First-principles data

| formula | symmetry | system | theory | remark | result |
|---|---|---|---|---|---|
| Ga3AlP4 | #215 | +3% biaxial strain in the (001) plane, other dimensions held | GFN1-xTB (tight binding) | without LO-TO splitting | maximum zone-center phonon frequency (no LO-TO splitting) 321 cm-1 |
| AlIn2P2As | #156 | -3% biaxial strain in the (0001) plane | PBE | - | hole effective mass m_h* harmonically averaged over directions 0.173 mₑ; strain energy 20.61 meV per atom; mean in-plane stress σ_∥ (positive = tensile) -4.478 GPa |